When the reaction MoO(C6H6)* → Mo(C6H6)* + O* on Mo(321) is calculated with harmonic transition-state theory on optB88-vdW//rev-vdW-DF2 (remark: the same calculation in rev-vdW-DF2 missed its lab check on barriers; only an estimate, as no saddle converged), the log10 of the forward rate constant in s⁻¹ (200 °C) is 5.5, the log10 of the forward rate constant in s⁻¹ (300 °C) is 6.8, the log10 of the forward rate constant in s⁻¹ (400 °C) is 7.7 and the log10 of the backward rate constant in s⁻¹ (300 °C, per site at unit coverages) is 8.7.
We ran harmonic transition-state theory on optB88-vdW//rev-vdW-DF2 on the reaction CH2C(CH)CH2* + O* → CH2C(C)CH2* + OH* on Ru(10-11) (remark: the same calculation in rev-vdW-DF2 missed its lab check on barriers) and found that its log10 of the forward rate constant in s⁻¹ (200 °C, per site at unit coverages) is 1.4, its log10 of the forward rate constant in s⁻¹ (300 °C, per site at unit coverages) is 3.4, its log10 of the forward rate constant in s⁻¹ (400 °C, per site at unit coverages) is 4.9 and its log10 of the backward rate constant in s⁻¹ (300 °C, per site at unit coverages) is 3.9.